At the HSE level, Co substituting for Ni in YNi4Zn8 (C2/m) (1 in 8) shows a substitution energy of 1.33 eV. At the DFT-LDA level, the P$_{As}$ defect in yttrium zirconium arsenide YZrAs (P4/nmm, tetragonal) (1 in 8) (remark: doubtful: it includes the strain energy of another functional's geometry) shows a substitution energy of -0.19 eV. According to r²SCAN+rVV10+SOC, the Se$_{S}$ defect (next to 1 Cd and 3 Hg) in magnesium cadmium mercury sulfide MgCdHg$_6$S$_8$ (P$\bar{4}$2m, tetragonal) (1 in 16) (remark: doubtful: it includes the strain energy of another functional's geometry) has a substitution energy of 0.14 eV. According to PET-OMat-S (machine-learned potential), the Pd$_{Ru}$ defect in intermetallic Mg$_2$RuPt$_9$ (P4/mmm, tetragonal) (1 in 4) has a substitution energy of -0.60 eV. According to r²SCAN, the La$_{Ba}$ defect (site 2 of 2) in barium manganese oxide Ba$_2$MnO$_3$ (C2/c, monoclinic) (1 in 8) (remark: not the ground state) has a substitution energy of -0.26 eV. According to PET-OMat-S (machine-learned potential), the Mg$_{Si}$ defect in silicon-III (1 in 64) has a substitution energy of 1.01 eV. At the MACE-MPA-0 (machine-learned potential) level, the Sn$_{Ti}$ defect (7-fold site) in titanium selenide Ti$_5$Se$_4$ (I4/m, tetragonal) (1 in 15) shows a substitution energy of 2.45 eV. At the AM05 level, the Ba$_{K}$ defect (8-fold site) in potassium arsenide K$_2$As$_3$ (Fmmm, orthorhombic) (1 in 12) (remark: doubtful: it includes the strain energy of another functional's geometry) shows a substitution energy of -0.70 eV. According to optB88-vdW, Te substituting for Se (site 1 of 4) in TiZr2TaSe8 (C2/m) (1 in 16) has a substitution energy of 0.68 eV. At the SevenNet-l3i5 (machine-learned potential) level, the In$_{Ti}$ defect in A15 Ti$_3$Au (1 in 24) shows a substitution energy of 0.38 eV. At the GAM level, the K$_{Li}$ defect (site 2 of 2) in hexagonal lithium peroxide (P6$_3$/mmc, hexagonal) (1 in 16) shows a substitution energy of 3.47 eV. According to HSE, the Y$_{Sc}$ defect in intermetallic ScCuZnAl (F$\bar{4}$3m, cubic) (1 in 8) (remark: doubtful: it includes the strain energy of another functional's geometry) has a substitution energy of 0.12 eV. According to WC, the Si$_{Al}$ defect in intermetallic AuAl (I4/mcm, tetragonal) (1 in 16) (remark: doubtful: it includes the strain energy of another functional's geometry) has a substitution energy of 0.51 eV. According to HSE, the Zr$_{W}$ defect in vanadium tungsten germanide V$_6$WGe (Pm$\bar{3}$, cubic) (1 in 4) has a substitution energy of 1.28 eV. According to AM05, the Cl$_{S}$ defect (site 2 of 2) in Cd$_4$S$_3$Se (C2/m, monoclinic) (1 in 12) (remark: doubtful: it includes the strain energy of another functional's geometry) has a substitution energy of -0.84 eV. According to r²SCAN, the Sn$_{V}$ defect (site 2 of 2) in yttrium indium vanadium oxide YInV$_2$O$_8$ (I$\bar{4}$m2, tetragonal) (1 in 6) has a substitution energy of 6.97 eV.